Simulation summary

compound; case; method; remark; result
an O vacancy in amorphous In-Ga-Zn oxide (In:Ga:Zn = 4:1:1); mean over O sites bonded to 1 In + 1 Ga + 1 Zn; r²SCAN; "a learned potential made the glass; not checked against measurements"; E − ⟨E⟩ over O sites at q = +2 0.30 eV
O-vacancy defect in a-InGaZnO4 cooled at 270 K ps⁻¹; averaged over O sites with 2 In + 2 Ga neighbours; r²SCAN; "a learned potential made the glass; not checked against measurements"; E − ⟨E⟩ over O sites at q = +2 0.06 eV
H interstitial in amorphous Ga-Zn-O (Ga:Zn = 5:1); averaged over O sites with 3 Ga + 1 Zn neighbours; r²SCAN; "a learned potential made the glass; not checked against measurements"; E − ⟨E⟩ over O sites at q = +1 0.23 eV
missing oxygen atom in amorphous In-Ga-Zn oxide with In, Ga and Zn in the atomic ratio 2:3:1; average for O sites with 4 In nearest neighbors; r²SCAN; "a learned potential made the glass; not checked against measurements"; E − ⟨E⟩ over O sites at q = +2 0.12 eV
interstitial H in amorphous In-Ga-Zn oxide (In:Ga:Zn = 5:1:3); mean over O sites bonded to 2 In + 1 Ga + 1 Zn; r²SCAN; "a learned potential made the glass; not checked against measurements"; E − ⟨E⟩ over O sites at q = +1 0.22 eV
hydrogen interstitial (H_i) in amorphous In2O3; average for O sites with 4 In nearest neighbors; r²SCAN; "a learned potential made the glass; not checked against measurements"; E − ⟨E⟩ over O sites at q = +1 0.15 eV
missing oxygen atom in amorphous In-Ga-Zn oxide with In, Ga and Zn in the atomic ratio 1:1:2; averaged over O sites with 1 Ga + 3 Zn neighbours; r²SCAN; "a learned potential made the glass; not checked against measurements"; E − ⟨E⟩ over O sites at q = +2 0.08 eV
interstitial H in amorphous In-Ga-Zn oxide (In:Ga:Zn = 3:1:1); mean over O sites bonded to 1 In + 2 Ga; r²SCAN; "a learned potential made the glass; not checked against measurements"; E − ⟨E⟩ over O sites at q = +1 -0.07 eV
O vacancy in amorphous In–Ga–O with a cation ratio In:Ga of 1:5; averaged over O sites with 1 In + 3 Ga neighbours; r²SCAN; "a learned potential made the glass; not checked against measurements"; E − ⟨E⟩ over O sites at q = +2 -0.36 eV
H interstitial in amorphous In-Zn-O (In:Zn = 2:1); averaged over O sites with 1 In + 3 Zn neighbours; r²SCAN; "a learned potential made the glass; not checked against measurements"; E − ⟨E⟩ over O sites at q = +1 -0.09 eV
an O vacancy in amorphous In-Ga-Zn oxide (In:Ga:Zn = 3:1:2); mean over O sites bonded to 4 In; r²SCAN; "a learned potential made the glass; not checked against measurements"; E − ⟨E⟩ over O sites at q = +2 0.14 eV
missing oxygen atom in amorphous In-Ga-Zn oxide with In, Ga and Zn in the atomic ratio 1:3:6; averaged over O sites with 1 Ga + 3 Zn neighbours; r²SCAN; "a learned potential made the glass; not checked against measurements"; E − ⟨E⟩ over O sites at q = +2 0.04 eV
interstitial H in a non-crystalline In-Ga-Zn mixed oxide (In:Ga:Zn = 2:1:3 by moles of metal); averaged over O sites with 3 In + 1 Zn neighbours; r²SCAN; "a learned potential made the glass; not checked against measurements"; E − ⟨E⟩ over O sites at q = +1 0.01 eV
O vacancy in amorphous In–Zn–O with a cation ratio In:Zn of 1:2; averaged over O sites with 2 In + 3 Zn neighbours; r²SCAN; "a learned potential made the glass; not checked against measurements"; E − ⟨E⟩ over O sites at q = +2 -0.28 eV
missing oxygen atom in amorphous In-Ga-Zn oxide with In, Ga and Zn in the atomic ratio 1:2:1; averaged over O sites with 2 Ga + 1 Zn neighbours; r²SCAN; "a learned potential made the glass; not checked against measurements"; E − ⟨E⟩ over O sites at q = +2 0.21 eV
missing oxygen atom in amorphous In-Ga-Zn oxide with In, Ga and Zn in the atomic ratio 5:1:6; averaged over O sites with 3 In + 1 Zn neighbours; r²SCAN; "a learned potential made the glass; not checked against measurements"; E − ⟨E⟩ over O sites at q = +2 -0.02 eV
O vacancy in amorphous In–Ga–O with a cation ratio In:Ga of 2:1; averaged over O sites with 1 In + 2 Ga neighbours; r²SCAN; "a learned potential made the glass; not checked against measurements"; E − ⟨E⟩ over O sites at q = +2 -0.02 eV
interstitial H in amorphous In-Zn oxide (In:Zn = 1:3); mean over O sites bonded to 3 In + 1 Zn; r²SCAN; "a learned potential made the glass; not checked against measurements"; E − ⟨E⟩ over O sites at q = +1 0.03 eV
O vacancy in amorphous In–Zn–O with a cation ratio In:Zn of 1:1; averaged over O sites with 2 In + 1 Zn neighbours; r²SCAN; "a learned potential made the glass; not checked against measurements"; E − ⟨E⟩ over O sites at q = +2 -0.16 eV
O vacancy in amorphous Ga–Zn–O with a cation ratio Ga:Zn of 1:5; average for O sites with 3 Zn nearest neighbors; r²SCAN; "a learned potential made the glass; not checked against measurements"; E − ⟨E⟩ over O sites at q = +2 -0.50 eV
an O vacancy in amorphous In-Ga-Zn oxide (In:Ga:Zn = 10:1:1); mean over O sites bonded to 3 In + 1 Zn; r²SCAN; "a learned potential made the glass; not checked against measurements"; E − ⟨E⟩ over O sites at q = +2 0.07 eV
interstitial H in a non-crystalline In-Ga-Zn mixed oxide (In:Ga:Zn = 4:2:3 by moles of metal); averaged over O sites with 2 In + 1 Zn neighbours; r²SCAN; "a learned potential made the glass; not checked against measurements"; E − ⟨E⟩ over O sites at q = +1 -0.36 eV
V_O defect in amorphous Ga2O3; average for O sites with 4 Ga nearest neighbors; r²SCAN; "a learned potential made the glass; not checked against measurements"; E − ⟨E⟩ over O sites at q = +2 -0.35 eV
an O vacancy in amorphous In-Ga-Zn oxide (In:Ga:Zn = 1:3:2); mean over O sites bonded to 2 In + 1 Zn; r²SCAN; "a learned potential made the glass; not checked against measurements"; E − ⟨E⟩ over O sites at q = +2 -0.22 eV